First-principles data

When the reaction Ru(C6H6)(chd)* → Ru(cyclo[CCHCHCHCHCH])(chd)* + H* on Ru/Si-terminated CsCl-type RuSi(110) (chd: 1,3-cyclohexadiene) is calculated with harmonic transition-state theory on optB88-vdW//rev-vdW-DF2 (remark: the same calculation in rev-vdW-DF2 missed its lab check on barriers; the barrier may be too low, as DFT didn't follow the whole path), the decadic logarithm of the forward rate coefficient in s⁻¹ at 200 °C is 7.6, the decadic logarithm of the forward rate coefficient in s⁻¹ at 300 °C is 8.4, the decadic logarithm of the forward rate coefficient in s⁻¹ at 400 °C is 9.0, the log10 of the reverse rate constant in s⁻¹ at 300 °C, per site at unit coverages is -3.2 and the log₁₀ of the surface reaction probability per collision from the gas phase at 300 °C is -1.5.

We ran harmonic transition-state theory on optB88-vdW//rev-vdW-DF2 on HN(CH₃)₂(ads) → N(CH₃)₂(ads) + H(ads) on TiN(100) with mixed N/Ti termination (remark: the same calculation in rev-vdW-DF2 missed its lab check on barriers) and found that its decadic logarithm of the forward rate coefficient in s⁻¹ at 200 °C is 2.4, its decadic logarithm of the forward rate coefficient in s⁻¹ at 300 °C is 4.2, its decadic logarithm of the forward rate coefficient in s⁻¹ at 400 °C is 5.5, its log10 of the reverse rate constant in s⁻¹ at 300 °C, per site at unit coverages is 6.6 and its log₁₀ of the surface reaction probability per collision from the gas phase at 300 °C is -3.5.

When the reaction AlHCl2* → AlCl2* + H* on Al-terminated γ-TiAl(110) is calculated with harmonic transition-state theory on r2SCAN+rVV10//rev-vdW-DF2 (remark: the same calculation in rev-vdW-DF2 missed its lab check on barriers; the slab's lower magnetic state isn't used), the decadic logarithm of the forward rate coefficient in s⁻¹ at 200 °C is 12.0, the decadic logarithm of the forward rate coefficient in s⁻¹ at 300 °C is 12.3, the decadic logarithm of the forward rate coefficient in s⁻¹ at 400 °C is 12.4, the log10 of the reverse rate constant in s⁻¹ at 300 °C, per site at unit coverages is 7.7 and the log₁₀ of the surface reaction probability per collision from the gas phase at 300 °C is 0.0.

We ran harmonic transition-state theory on RPBE//rev-vdW-DF2 on H loss from cyclo[C(CH₂CH₃)CH₂CH₂CH₂CH₂]* to the surface, giving cyclo[C(CH₂CH₃)CH₂CH₂CH₂CH]* + H*, on Rh(111) and found that its decadic logarithm of the forward rate coefficient in s⁻¹ at 200 °C is 10.5, its decadic logarithm of the forward rate coefficient in s⁻¹ at 300 °C is 10.8, its decadic logarithm of the forward rate coefficient in s⁻¹ at 400 °C is 11.1 and its log10 of the reverse rate constant in s⁻¹ at 300 °C, per site at unit coverages is 8.0.

We ran harmonic transition-state theory on optB88-vdW//rev-vdW-DF2 on MoF* + * → Mo* + F* on Si-terminated tetragonal MoSi₂(112), with * a surface site (remark: the same calculation in rev-vdW-DF2 missed its lab check on barriers) and found that its decadic logarithm of the forward rate coefficient in s⁻¹ at 200 °C is 5.4, its decadic logarithm of the forward rate coefficient in s⁻¹ at 300 °C is 6.6, its decadic logarithm of the forward rate coefficient in s⁻¹ at 400 °C is 7.4 and its log10 of the reverse rate constant in s⁻¹ at 300 °C, per site at unit coverages is 7.7.

We ran harmonic transition-state theory on r2SCAN+rVV10//rev-vdW-DF2 on the reaction Sc(N(CH3)2)2* → Sc(CH3NCH2)(N(CH3)2)* + H* on Al/Sc-terminated Al3Sc(111) (remark: the same calculation in rev-vdW-DF2 missed its lab check on barriers) and found that its decadic logarithm of the forward rate coefficient in s⁻¹ at 200 °C is 5.1, its decadic logarithm of the forward rate coefficient in s⁻¹ at 300 °C is 6.5, its decadic logarithm of the forward rate coefficient in s⁻¹ at 400 °C is 7.5 and its log10 of the reverse rate constant in s⁻¹ at 300 °C, per site at unit coverages is 5.1.

When the reaction Al(EtCp)* → Al* + (EtCp)* on Al/Co-terminated CoAl(110) is calculated with harmonic transition-state theory on r2SCAN+rVV10//rev-vdW-DF2 (remark: the same calculation in rev-vdW-DF2 missed its lab check on barriers; DFT didn't follow the whole path; the slab's lower magnetic state isn't used), the decadic logarithm of the forward rate coefficient in s⁻¹ at 200 °C is 1.8, the decadic logarithm of the forward rate coefficient in s⁻¹ at 300 °C is 3.6, the decadic logarithm of the forward rate coefficient in s⁻¹ at 400 °C is 4.9, the log10 of the reverse rate constant in s⁻¹ at 300 °C, per site at unit coverages is 7.6 and the log₁₀ of the surface reaction probability per collision from the gas phase at 300 °C is 0.0.

When the reaction SiHF2* → SiF2* + H* on Si-terminated TaSi2(10-12) is calculated with harmonic transition-state theory on rev-vdW-DF2 (remark: this method missed its lab check on barriers), the decadic logarithm of the forward rate coefficient in s⁻¹ at 200 °C is 10.2, the decadic logarithm of the forward rate coefficient in s⁻¹ at 300 °C is 10.8, the decadic logarithm of the forward rate coefficient in s⁻¹ at 400 °C is 11.1 and the log10 of the reverse rate constant in s⁻¹ at 300 °C, per site at unit coverages is 9.4.